Simulation summary

According to PBEsol on r2SCAN+rVV10 geometries, a (110) superlattice of perovskite SrTiO3 and BaZrO3 (2 and 2 cation planes in turn, stress-free, space group P2, pseudocubic axes a ≤ b) (remark: not checked against measurements; its symmetry isn't settled) has an average oxygen Born charge along a of -3.02 e, a mean Born effective charge Z*_bb of O of -3.02 e and a mean Z*_cc(O) of -2.75 e.

At the PBE0-D3(BJ) level, gaseous V(NEtMe)4 shows a V-N bond length (central atom to ligand) of 1.860 Å, an IAO atomic charge at the V centre of 1.28 e and a q_Bader(V), central atom of 1.95 e.

At the scalar-relativistic r2SCAN level, a neutral Br atom interacting with a neutral Sn atom in vacuum (lowest electronic state found, the interaction energy over the bare nuclei's repulsion) (remark: not checked against measurements) shows a screening function at r = 1.3 Å of 0.00297, a screening function at r = 1.4 Å of 0.00211, a screening function at r = 1.5 Å of 0.00146, a screening function at r = 1.6 Å of 0.000966, a screening function at r = 1.8 Å of 0.000310 and a screening function at r = 2 Å of -5.42e-05.

According to scalar-relativistic CCSD(T), a neutral B atom interacting with a neutral Sn atom in vacuum (lowest electronic state found, relative to the separate atoms) (remark: not checked against measurements) has a pair potential V(r) at r = 1.5 Å of 3.980 eV, a pair potential V(r) at r = 1.6 Å of 1.582 eV, a pair potential V(r) at r = 1.8 Å of -1.004 eV and a pair potential V(r) at r = 2 Å of -2.219 eV.

At the PBEsol + Boltzmann transport with a constant mean free path level, RhBi2 (space group P-1) (r2SCAN structure, axes a < b < c) (remark: not checked against measurements; without dispersion, so weakly bound layers or chains may lie too far apart) shows a transverse Lorentz-force magnetoresistance Δρ/ρ (mean over three axes, B × MFP = 100 T nm) of 5.4 %, a transverse Lorentz-force magnetoresistance Δρ/ρ (mean over three axes, B × MFP = 1000 T nm) of 130 %, an orbital Δρ/ρ (B ∥ I, three-axis average, Bℓ = 100 T nm) of 2.6 % and an orbital Δρ/ρ (B ∥ I, three-axis average, Bℓ = 1000 T nm) of 40 %.

According to LAK on r2SCAN geometries, an O atom (bonded to 1 In, 1 Ga and 1 Zn; 3.00 Å from the defect) at an O vacancy (charge +2; the missing O was bonded to 2 In and 1 Ga; nearest metals In at 2.5 Å, In at 2.6 Å, Ga at 2.6 Å, Ga at 3.2 Å and Zn at 3.2 Å) in amorphous InGaZnO4 cooled from the melt at 3 K/ps (remark: such values missed their lab check; a learned potential made the glass) has a C_Q (e²qQ/h) of ¹⁷O of 5.89 MHz.

At the r2SCAN meta-GGA level, antipolar orthorhombic (Pbca) HfO2 with Ba on 9.38% of the cation sites and compensating vacancies on 4.69% of the O sites (stress-free, one quasi-random Hf29Ba3O61 cell) (remark: not checked against measurements) shows a shortest axis of the pseudocubic unit cell of 5.053 Å, a median of the three pseudocubic lattice parameters of 5.161 Å and a longest pseudocubic axis of 5.288 Å.

According to rev-vdW-DF2, MoCl4 on Mo(321) (remark: some starts fell apart, so it may be short-lived) has a vibrational zero-point energy change accompanying adsorption of 0.01 eV, a net charge of the adsorbed species by Bader analysis of -1.64 e, a ΔΦ_ads at an area of 1.11 nm² per adsorbate of 0.09 eV and a maximum harmonic vibrational wavenumber of the adsorbate of 254 cm^-1.

At the RPBE on r2SCAN geometries level, one impact of a neutral 35 eV Ar atom on clean Si(100) (p(2×2), buckled dimers) (incident along the normal, aimed at a point 0.1 Å from the highest Si atom, on a line that passes 0.10 Å from Si at the top and 1.82 Å from Si 1.4 Å below the top, slab at 0 K, at the moment of the greatest force on the projectile) (remark: not checked against measurements; one trajectory, not a mean) shows an E_pot − E_pot(slab at rest, projectile at ∞) of 14.29 eV.

According to HSE06 hybrid DFT, a Nb-on-Ga substitution (Nb_Ga) in wurtzite gallium(III) nitride (space group No. 186) (net spin 1 μB at charge +1 and 2 μB at charge 0) (remark: such energies were too low in their lab check) has an optical ionization energy (vertical) for electron detrapping from charge 0 of 0.81 eV and an E_em^vert (h⁺ capture, initial q = 0) of 2.40 eV.

At the binary-encounter-Bethe (BEB) theory on Hartree-Fock orbitals with an ωB97M-V threshold level, gaseous BaF2 (name: barium difluoride) (remark: not checked against measurements; too low, as an outer core shell is left out) shows an electron-impact ionization rate constant (Maxwellian EEDF, T_e = 2 eV) of 1.2e-16 m³/s, an electron-impact ionization rate constant (Maxwellian EEDF, T_e = 3 eV) of 1.1e-15 m³/s, an electron-impact ionization rate constant (Maxwellian EEDF, T_e = 5 eV) of 7.3e-15 m³/s and an electron-impact ionization rate constant (Maxwellian EEDF, T_e = 10 eV) of 3.9e-14 m³/s.

At the r2SCAN meta-GGA level, Si on Pb's site in Pb2ZrTiO6 (space group R3m) (on the 3a site with 9 O neighbours at a mean 2.77 Å) shows a r_min(Si–O), charge state q = +2 of 1.61 Å, an off-centre displacement of the Si atom at charge +2 of 1.15 Å, a r_min(Si–O), charge state q = 0 of 1.76 Å and an off-centre displacement of the Si atom at charge 0 of 0.76 Å.

At the r2SCAN with semicore states level, a Ga atom (bonded to 5 O at 1.85 to 2.04 Å) (the lower in coupling of 2 such) in In-Ga-Zn oxide (amorphous, 2:2:1 metal atomic ratio) (defect-free, quenched sample 6) (remark: such values missed their lab check; a learned potential made the glass) shows a C_Q(⁷¹Ga) of -21.9 MHz.

According to optB88-vdW//rev-vdW-DF2, the reaction cod* → cyclo[CCH2CH2CHCHCH2CH2CH]* + H* on Ir(111) (cod: 1,5-cyclooctadiene) (remark: the same calculation in rev-vdW-DF2 missed its lab check) has an activation barrier relative to the adsorbed reactant of 0.25 eV and a transition-state energy relative to the gas-phase reactant of -1.71 eV.

According to transition-state theory on r2SCAN+rVV10, the etch step (*O)3SiF + HF(g) + HF(g) → (*O)2SiF2 + *OH + HF(g) (HF breaking the Si-O back bond, with a second HF as the proton's relay) on amorphous SiO2 with a free OH density of 1.4 nm⁻² (at the Si that starts bonded to F at 1.58, O at 1.63, O at 1.63 and O at 1.65 Å, whose 1.65 Å bond breaks, 1.45 nm² cell) (remark: this method missed its lab check on barriers; a lower adsorbed state, with the proton already passed, may exist; a lower path may exist; one patch of a glass that a learned potential made; one site of one small amorphous model; other bonds change too; the surface is metastable, as it has a lower form) has a log10 of the rate constant in s⁻¹ for reaction from the adsorbed state at 25 °C of -5.1, a log10 of the rate constant in s⁻¹ for reaction from the adsorbed state at 250 °C of 2.4 and a log10 of the rate constant in s⁻¹ for reaction from the adsorbed state at 600 °C of 6.4.

According to HSE06 on r2SCAN geometries, bulk SnO2 (P42/mnm) in which Ta substitutes for 4.17 mol% of the Sn (dopant density 1.1×10²¹ cm⁻³) (periodic array of neutral dopants, at the undoped r2SCAN lattice, no spin-orbit coupling) (remark: this method missed its lab check) has a rigid-band blue shift of the absorption edge of the undoped host at the same electron density of 1.510 eV, a rigid-band conductivity effective mass of the pure host at the same free-electron density of 0.386 m₀ and a bare plasma frequency ω_p of the pristine host under rigid-band n-type doping to the same carrier density of 2.03 eV.